DFT results

Si-doped t-Hf₀.₅Zr₀.₅O₂ (P42/nmc, 6.25% Si on cation sites), clamped to the polar phase's (111) plane at +2% biaxial strain, in its own lowest orientation, one quasi-random Hf15Zr15Si2O64 cell | LDA (remark: the same calculation in r2SCAN+rVV10 missed its lab check; the tetragonal cell is distorted, and is tetragonal only on average) | excess energy over the monoclinic thin film -33.1 meV per formula unit
thermal ALD of IrAl on Al/Ir-terminated IrAl(110) using Ir(CH₂CHCH₂)₃, Al(CH₃)₂Cl and H₂ in sequence, doses: 10 Pa for 2 s then 100 Pa for 10 s then 100 Pa for 10 s, with 5 s purges | a mean-field microkinetic model on rev-vdW-DF2 (worse than guessing on published processes) (remark: this model missed its lab check; the model has no sink for the precursor's carbon, so any that stays limits growth; some by-products' volatility is assumed; by-products leave only because the model's crowding weakens their binding; self-limited growth) | net growth per cycle of aluminum at a deposition temperature of 200 °C 1.4 atoms/nm² | net growth per cycle of iridium at a deposition temperature of 200 °C 1.4 atoms/nm² | net growth per cycle of aluminum at a deposition temperature of 300 °C 1.3 atoms/nm² | net growth per cycle of iridium at a deposition temperature of 300 °C 1.2 atoms/nm² | net growth per cycle of aluminum at a deposition temperature of 400 °C 0.83 atoms/nm² | net growth per cycle of iridium at a deposition temperature of 400 °C 0.74 atoms/nm²
Cl/Si(100)-(2×1) at one Cl per dimer atom, reaction Cl* + SiH4 → H* + SiH3Cl, 1.18 nm² cell | ωB97M-V//r2SCAN+rVV10 with a CCSD(T) cluster correction (remark: not checked against measurements) | ΔEr for non-interacting reactants going to non-interacting products -0.03 eV
gaseous InCl(NEt2), name: chloro(diethylamido)indium | ωB97M-V//ωB97X-D3(BJ) (remark: not checked against measurements; the ion is at best metastable) | AIE 6.91 eV
bare α-Al2O3(0001), surface Al atom (bonded to 3 O, and to N of the adsorbate; 0.3 Å above the adsorbate-free surface's top heavy atom) beside intact adsorbed aniline, coverage 0.73 per nm² | r2SCAN+rVV10 | Al-O bond distance 1.71 angstrom | r(Al_surf–N_ads) 2.03 angstrom
Ru(EtCp)2 adsorbed on Ge(100)-(2×1), with one Cl on each dimer atom, coverage 0.78 per nm², intact | r2SCAN+rVV10 (remark: the gap nearly closes, so it's sensitive to the cell and method) | min. nonbonded d(Ru···Cl), Ru in adsorbate, Cl in surface 3.81 angstrom | largest-magnitude change in Ru-C bond length on adsorption (signed) 0.019 angstrom
initially clean Al(110) after adsorption of 6.7 I atoms per nm², removal of one surface atom as AlI(g), 0.90 nm² cell | r2SCAN+rVV10 (remark: not checked against measurements; an upper bound) | removal energy at the easiest site found, with any ligands taken from the surface 2.57 eV
zircon-type HfSiO₄, substitutional antimony on the hafnium site | r2SCAN | unpaired-electron count n_unp at a net charge of +1 0.0 | unpaired-electron count n_unp at a net charge of 0 1 | unpaired-electron count n_unp at a net charge of -1 0.0
β-Si₃N₄(0001) substrate with reactive-site densities of 6.0 NH₂/nm² and 6.0 NH/nm², reaction N-H* + SiH3(NiPr2) → N-SiH3* + HNiPr2 (first ligand exchange), 1.50 nm² cell | HSE06-D3(BJ)//r2SCAN+rVV10 (remark: not checked against measurements) | adsorption energy of the reactant before it reacts (negative values mean binding) -0.61 eV | energy change on going from the separated reactants to the separated products -0.51 eV | pre-desorption reaction energy, from separated reactants to adsorbed products -0.83 eV | ΔE_des of the gaseous product 0.32 eV
gas-phase dissociative electron attachment e⁻ + ZrMeCl3 → ZrCl3⁻ + CH3 | B2GP-PLYP-D3(BJ)//ωB97X-D3(BJ) (remark: not checked against measurements; a ground state's spin is unsure; spin-contaminated) | reaction threshold energy from thermochemistry at 0 K 1.69 eV
silanol-terminated (101) alpha-cristobalite SiO₂ with 4.9 Q³ Si-OH sites per nm², ordered monolayer of the silanetriol C8H20O3Si (O-H* + R-Si(OH)3 → O-Si(OH)2R* + H2O, R = octyl) | optB88-vdW on rev-vdW-DF2 geometries (remark: this kind of calculation missed its lab check; the silanes aren't cross-linked) | grafting density σ with the lower energy per molecule (tested at 2.45 and 4.9) 2.45 molecules/nm²
the aqueous cleavage of the Zr-O bond of Zr(OH)3-OSi(OH)3 (a cluster model of a silicate of Zr) by H3PO4, 3 further explicit waters, etchant at 1 mol/L, an alternative to the lowest path found, a path on which the metal first binds the new group | LC-ωPBE-D3(BJ)/SMD//B3LYP-D4 (remark: this method missed its lab check; the metal has fewer neighbors than in many solids, so may react far more easily than its film; the metal may hold too few waters; ωB97M-V's barriers on metals are below measured ones; forms with a further bridge, which can be much lower, were left out) | largest free energy barrier at 25 °C measured from the reactants or any preceding minimum 52.4 kJ mol⁻¹
gas-phase reaction SiEt(NMe2)3 → SiH(NMe2)3 + C2H4 | ωB97M(2)//PBE0-D3(BJ) (remark: not checked against measurements) | enthalpy of activation at 298 K (one step) 364.2 kJ mol⁻¹
a-InGaZnO (In:Ga:Zn = 10:1:1), In atom (bonded to 6 O; 3.89 Å from the defect) at an O vacancy holding two H (charge 0; as two H on metals; the missing O was bonded to 3 In; nearest metals In at 1.7 Å, In at 2.3 Å, In at 2.3 Å, In at 3.1 Å and In at 3.6 Å) | r2SCAN (remark: such values missed their lab check, which had only other elements; a learned potential made the glass) | C_Q (e²qQ/h) of ¹¹⁵In 202 MHz | EFG asymmetry parameter η 0.55
amorphous Si2N2O with 1.7 NH2, 3.4 OH and 3.4 NH per nm², reaction O-H* + HfCp(NMe2)3 → O-Hf(C5H5)(NMe2)2* + HNMe2 (HfCp(NMe2)3 = (cyclopentadienyl)tris(dimethylamido)hafnium), 1.18 nm² cell | r2SCAN+rVV10 (remark: this method missed its lab check on barriers; its edge-sharing tetrahedra may be unusually reactive; one patch of a glass that a learned potential made; the slab has a lower form) | surface reaction barrier starting from the adsorbed state 0.09 eV | ETS relative to the separated reactants -0.92 eV
InGaZnO₄ in a low-density amorphous state at 5.24 g/cm³, Ga atom (neighbours O at 1.83, 1.84 and 1.95 Å; H at 1.59 Å; nearest metal Ga at 3.04 Å; 1.59 Å from the defect) at an O vacancy holding two H (charge +2; as one H on metal and a hydroxyl; the missing O was bonded to 2 Ga and 1 Zn; nearest metals Ga at 1.8 Å, Zn at 2.0 Å, Ga at 2.7 Å, Zn at 3.1 Å and Zn at 3.6 Å) | HSE06 ΔSCF on r2SCAN geometries (remark: not checked against measurements; a learned potential made the glass; without the cell's charged background, about 0.2 eV higher per unit of positive charge) | Ga 2p chemical shift in binding energy, referenced to the average of all Ga sites in the defect-free film 0.34 eV